First-principles data

monoclinic Zn₂Nb₂Te₅ (space group #8) by r²SCAN+rVV10 → net magnetic moment 0.1 μB/atom
Pr3Lu3CrSbTe (space group P-62m) by r²SCAN (remark: 4f moments left out) → net magnetic moment 0.0 μB/atom
rhombohedral LaCu₃FeTc₃O₁₂ (space group #148) by r²SCAN+U → net magnetic moment 0.1 μB/atom
hexagonal boron nitride (BN) (space group #194) by r²SCAN → net magnetic moment 0.0 μB/atom
LiSc2O3 (space group Cmcm) by r²SCANh → net magnetic moment 0.0 μB/atom
HgSc2SiO6 (space group C2/c) by r²SCAN+rVV10 → net magnetic moment 0.0 μB/atom
V5GaSb2 (space group I4/mcm) by r²SCAN → net magnetic moment 0.0 μB/atom
V3SnSb2 (space group P21/m) by r²SCAN → net magnetic moment 0.0 μB/atom
Ba2TaO5 (space group P-1) by r²SCAN → net magnetic moment 0.0 μB/atom
hexagonal BaNiAlSi₂ (space group #187) by r²SCAN → net magnetic moment 0.0 μB/atom
hexagonal TmCrGe (space group #174) by r²SCAN (remark: 4f moments left out; the magnetic order is undecided) → net magnetic moment 0.0 μB/atom
trigonal ordered Cs₀.₅Li₀.₅Cl (space group #152) by PBE0 → net magnetic moment 0.0 μB/atom
InMoO4(O2) (space group Imm2) by r²SCAN+rVV10 → net magnetic moment 0.0 μB/atom
triclinic Cu₃VO₅ (space group #2) by r²SCAN+U (remark: the magnetic order is undecided) → net magnetic moment 0.0 μB/atom
cubic MgMn₃O₄ (space group #215) by HSE → net magnetic moment 0.0 μB/atom
monoclinic AuZn₂Bi (space group #11) by r²SCAN+rVV10 → net magnetic moment 0.0 μB/atom
tetragonal Ag₃GaSiO₅ (space group #81) by r²SCAN → net magnetic moment 0.0 μB/atom
tetragonal xenon dibromide (XeBr₂) (space group #83) by r²SCAN+rVV10 → net magnetic moment 0.0 μB/atom
rhombohedral ordered BiSb₁.₅P₁.₅ (space group #160) by r²SCAN+rVV10 → net magnetic moment 0.0 μB/atom
monoclinic Y₃MnO₆ (space group #12) by r²SCAN+U (remark: the magnetic order is undecided) → net magnetic moment 0.0 μB/atom
orthorhombic Rb₂ZnSb₂Te₅ (space group #58) by HSEsol → net magnetic moment 0.0 μB/atom
TiFe3Ga2 (space group P-3m1) by r²SCAN (remark: the magnetic order is undecided) → net magnetic moment 1.0 μB/atom
TiTa2Mn (space group F-43m) by r²SCAN → net magnetic moment 0.0 μB/atom
Na4UO2(CO3)3 (space group Cc) by HSE → net magnetic moment 0.0 μB/atom